| compound | space group | system | theory | work function [eV] |
|---|---|---|---|---|
| HfNbC2 (hafnium niobium carbide) | Pmmn | (010) surface, 9.1 Å thick layer | LDA | 4.04 |